DFT results

| Compound | Space group | Case | Functional | Remark | Result |
|---|---|---|---|---|---|
| Sr2Bi2S7 | Imma | - | SevenNet-0 (machine-learned potential) | - | lowest zone-centre optic mode frequency (negative when imaginary) -157.3 1/cm |
| GeSi2 | I41/amd | - | SCAN | - | formation energy from the elements 0.01 eV atom⁻¹ |
| CsIn2NbTe4 | I-42m | - | r2SCAN | - | volume 39.7 Å³/atom |
| VTi2Se6 | R-3 | in the SnTi2Se6 lattice | optB88-vdW+SOC | - | magnetic moment 0.14 Bohr magnetons per atom |
| Sc3Zn2In | P4/mmm | - | HSEsol | - | DOS near EF (about ±0.2 eV) 0.460 states/eV per atom |
| Ca2Pd2Si | Immm | - | SG4 | doubtful | DOS near EF (about ±0.2 eV) 0.494 states/eV per atom |
| TaSiP | P4/nmm | - | HSE06 | doubtful: it includes the strain energy of another functional's geometry | formation energy from the elements -0.72 eV atom⁻¹ |
| La2Pd2SnAs | P-6m2 | in the La2Pd2GeAs lattice | HSE06 | - | theoretical band gap Eg 0.00 eV |
| La2RhSe | R-3m | - | r2SCAN | - | basal-plane ρλ 20.26 10⁻¹⁶ Ω m²; bulk resistivity × MFP, c direction 15.74 10⁻¹⁶ Ω m² |
| HfSn2S6 | P-3m1 | on the lattice of HfSn2Se6 | rev-vdW-DF2 | - | lowest zone-centre optic mode frequency (negative when imaginary) -31.16 1/cm |
| LiAgAlGaS4 | I-4 | - | r2SCAN | - | crystallographic density Dx 3.445 g cm⁻³; ⟨dNN⟩ 2.327 Å; lattice parameter along the a axis 5.262 Å; length of lattice vector c 11.83 Å; average distance between Al and its 4 nearest neighbours 2.273 Å; average distance between Ga and its 4 nearest neighbours 2.299 Å |
| Ca3SiS | Imma | - | HSE06 | - | maximum zone-centre vibrational frequency of the computational cell 338.1 1/cm |
| MgSiO3 | Ibam | - | r2SCAN | - | me* 0.50 mₑ |
| CdAlSbS | R3m | - | HSE06 | - | theoretical minimum direct band gap 1.044 eV |
| K4STe | R-3m | - | PBEsol | - | directionally averaged long-wavelength refractive index 1.844 |
| Ca4AgZn | P4/mmm | - | optB88-vdW | - | formation energy from the elements -0.24 eV atom⁻¹ |
| delta′-NbN | P63/mmc | - | HSE06 | - | DOS near EF (about ±0.2 eV) 0.130 states/eV per atom |
| Hf3TiPd2 | P4mm | -2.4% equibiaxial strain in (001), other strain components zero | LDA | - | DOS near EF (about ±0.2 eV) 0.626 states/eV per atom; E_strain 23.97 meV per atom; direction-averaged in-plane stress σip (positive for tension) -9.532 GPa |
| CdSn3O4 | Amm2 | +2% equibiaxial strain in (001), other strain components zero | PBEsol+D3(BJ) | - | DOS near EF (about ±0.2 eV) 0.054 states/eV per atom |
| LuS2 | C2/m | - | r2SCAN | - | volume 21.6 Å³/atom |
| Cs2ZnSn | Cmcm | - | PBEsol | - | me* 0.58 mₑ |
| Ag2ZnSnS4 | Pc | -0.75% biaxial strain in the (001) plane | PBEsol | - | E_strain 0.689 meV per atom; direction-averaged in-plane stress σip (positive for tension) -0.656 GPa |
| SrMg2H6 | P-31m | (11-20)-plane biaxial strain: -1.5% | PBEsol | without LO-TO splitting | top zone-centre optical mode 1341 1/cm |
| HfTiInN | P-3m1 | - | mBEEF | - | DOS near EF (about ±0.2 eV) 0.398 states/eV per atom |
| Sr2PdAg | R3m | - | PET-MAD-S 1.6 (machine-learned potential) | - | volume 35.4 Å³/atom |
| Sr2Ge | Fm-3m | - | PBEsol | - | theoretical minimum direct band gap 0.257 eV |
| AuCrO2 | R-3m | on the lattice of AuNiO2 | HSE06 | - | theoretical band gap Eg 2.18 eV |
| KHBr2 | I4/mcm | - | PBEsol | - | mh* (harmonic average over directions) 0.965 mₑ; G_VRH 7.36 GPa; aggregate Young's modulus Y (VRH) 18.68 GPa; c11 27.07 GPa; c12 14.00 GPa |
| Be4SO3 | Cm | - | r2SCAN | doubtful: it includes the strain energy of another functional's geometry | alloy formation enthalpy from the P63mc parent compounds BeO and BeS 298.8 meV per atom |
| SrCaAuP | F-43m | - | RPA@r2SCAN | - | formation energy from the elements -0.97 eV atom⁻¹ |
| Nb2VMn | Fm-3m | - | MACE-MPA-0 (machine-learned potential) | - | G_VRH 55.02 GPa; aggregate Young's modulus Y (VRH) 150.8 GPa; c11 317.8 GPa; c12 131.3 GPa; c44 38.08 GPa; Poisson's ratio (Voigt–Reuss–Hill average) 0.370 |
| Ga2TaAsO8 | Cmmm | -1.2% biaxial strain in the (010) plane | PBEsol | without LO-TO splitting | top zone-centre optical mode 895 1/cm |